Calculated properties

Q: What does DFT (PBEsol) give for BaSrGaGe (Amm2, #38) (remark: doubtful)?
A: The phonon-limited resistivity at 300 K is 124.8 μΩ cm.

Task: estimate the hybrid DFT (HSE06) result for SrNb2O6 (Pbam).
Answer: density 5.116 g/cm³, mean distance to the nearest neighbour 1.959 Å, lattice constant a 5.825 Å, lattice constant b 10.74 Å, lattice constant c 3.834 Å and mean distance from Sr to its 10 nearest neighbours 2.771 Å
When SrNb2O6 (monoclinic, P21/c) is measured, the density is 5.11 g/cm³ (298 K).

Q: What does r2SCAN+D3(BJ) give for InAl3Se4 (P63mc)?
A: The formation energy is -0.76 eV per atom.

Task: estimate the r2SCAN+SOC result for AlInGa₄P₄Sb₂ (P1, #1).
Answer: computed band gap 0.99 eV